Formula  Symmetry  Case  Theory  Remark  Surface energy per unit area [J m⁻²]
CsGe2Cl5 (301)  Pmn2_1, No. 31  -  r2SCAN+rVV10  -  0.17
Ca6La6ScGa6Al6Hf6SbO48 (1-10)  P1, No. 1  -  DFT-r2SCAN  perhaps lowered by a distortion  1.40
ScHfAu4  C2/m  (11-2) surface  DFT-PBEsol  -  1.38
Li2Ti3Pd2AuIn3 (110)  Imm2, No. 44  -  DFT-r2SCAN  -  1.40
V3SbO10 (102)  P4/n, No. 85  -  r2SCAN+rVV10  -  0.61
Sc2Mo3O12 (scandium molybdate)  R-3c, No. 167  (01-12) facet  DFT-r2SCAN  may be polar  1.39
Cs4CdZnSn2 (103)  P4_2/m, No. 84  -  r2SCAN+rVV10  may be polar  0.32
AlTiSbO6  P42nm  (110) surface  DFT-r2SCAN  -  1.11
K2ZnV2O7 (001)  P4_2/mnm, No. 136  -  r2SCAN+rVV10  -  0.50
Hg2WO4 (mercurous tungstate)  Pc, No. 7  (11-1) facet  DFT-r2SCAN  may be polar  0.54
Li2Mg12ScAlO16 (10-17)  R-3m, No. 166  -  DFT-r2SCAN  may be polar  1.70
(As2)(S6)2(As4O6)2 (10-11)  R-3m, No. 166  -  r2SCAN+rVV10  perhaps lowered by a distortion  0.04
YCo2B2  I4/mmm  (103) surface, no spin  DFT-PBEsol  -  2.33
MgGa2GeN4 (103)  I-4, No. 82  -  DFT-r2SCAN  may be polar  2.40
TaCuSi (112)  P4/nmm, No. 129  -  DFT-r2SCAN  -  2.19
Sc2ReRu (100)  Fm-3m, No. 225  -  DFT-r2SCAN  -  1.48
Ti2Co4BeSi (101)  I4_1/amd, No. 141  -  DFT-r2SCAN  -  2.84
Ca2YC6  Immm  (130) surface  DFT-r2SCAN  -  0.57
Cs4Hg3ZnIn2Al2Te12  C2/c  (11-1) surface  DFT-r2SCAN  may be polar  0.27
Sr4Sb2Te (100)  I-42d, No. 122  -  r2SCAN+rVV10  may be polar  0.86
MnFeNi2B4 (111)  Pmm2, No. 25  -  DFT-r2SCAN  -  1.98
Cu9Zn2Si2 (100)  I-43m, No. 217  -  DFT-r2SCAN  -  1.48
A15 Mo3Ge (321)  -  -  DFT-PBEsol  -  2.84
BiIn2Te4  I4/m  (100) surface  r2SCAN+rVV10  -  0.31